DFT results

Compound; Space group; Functional; Result
Pt₂CuZn intermetallic; P4/mmm, No. 123; r2SCAN meta-GGA; "crystal density 15.61 g cm⁻³; decomposition energy (negative if stable) -6 meV/atom; cohesion energy 4.60 eV atom⁻¹; DOS at the Fermi level 0.35 per eV per atom"
BaPt intermetallic; Cmcm, No. 63; GGA-PBE; "crystal density 9.17 g cm⁻³; decomposition energy (negative if stable) 53 meV/atom; cohesion energy 4.46 eV atom⁻¹; DOS at the Fermi level 0.13 per eV per atom"
TiMoS (titanium molybdenum sulfide); P4/nmm, No. 129; rev-vdW-DF2; "crystal density 6.15 g cm⁻³; decomposition energy (negative if stable) 128 meV/atom; DOS at the Fermi level 0.43 per eV per atom"
K₃BiS₃ (potassium bismuth sulfide); P2₁3, No. 198; r2SCAN+rVV10; "crystal density 3.41 g cm⁻³; decomposition energy (negative if stable) -62 meV/atom; cohesion energy 3.23 eV atom⁻¹"
Na₃YBr₆ (sodium yttrium bromide); Fddd, No. 70; r2SCAN+rVV10; "crystal density 3.52 g cm⁻³; decomposition energy (negative if stable) 6 meV/atom; cohesion energy 3.59 eV atom⁻¹"
Ge1 Hf1 S4; C2/m, No. 12; r2SCAN+rVV10; "crystal density 4.52 g cm⁻³; decomposition energy (negative if stable) 80 meV/atom; cohesion energy 4.86 eV atom⁻¹"
LiMgPd intermetallic; Pbam, No. 55; r2SCAN meta-GGA; "crystal density 4.80 g cm⁻³; decomposition energy (negative if stable) 6 meV/atom; cohesion energy 2.94 eV atom⁻¹; DOS at the Fermi level 0.30 per eV per atom"
ZnCo2Al2O7; R3m; r2SCAN meta-GGA; "crystal density 5.20 g cm⁻³; cohesion energy 5.29 eV atom⁻¹"
CeAl4C4; I4/m; r2SCAN meta-GGA; "crystal density 4.44 g cm⁻³; decomposition energy (negative if stable) 19 meV/atom; cohesion energy 5.72 eV atom⁻¹"
hexagonal delafossite YCuO₂; -; BEEF-vdW; crystal density 4.83 g cm⁻³
NaAcSe₂ (sodium actinium selenide); R3̄m, No. 166; r2SCAN meta-GGA; "crystal density 5.55 g cm⁻³; decomposition energy (negative if stable) -30 meV/atom; cohesion energy 4.43 eV atom⁻¹"
AgScS₂ (silver scandium sulfide); Cm, No. 8; r2SCAN meta-GGA; "crystal density 4.60 g cm⁻³; decomposition energy (negative if stable) 36 meV/atom; cohesion energy 4.59 eV atom⁻¹"
NiGe₂ (nickel digermanide); Cmce, No. 64; GGA-PBEsol; "crystal density 7.70 g cm⁻³; DOS at the Fermi level 0.38 per eV per atom"
AlSbO₄ (aluminum antimonate); P4̄2₁m, No. 113; r2SCAN meta-GGA; "crystal density 5.76 g cm⁻³; decomposition energy (negative if stable) -106 meV/atom; cohesion energy 5.23 eV atom⁻¹"
NpAu₂Sn intermetallic; Fm3̄m, No. 225; r2SCAN meta-GGA; "crystal density 14.04 g cm⁻³; cohesion energy 4.07 eV atom⁻¹"
Tl2ZrBr6; P4/mnc; r2SCAN+rVV10; "crystal density 5.72 g cm⁻³; decomposition energy (negative if stable) -56 meV/atom; cohesion energy 3.53 eV atom⁻¹"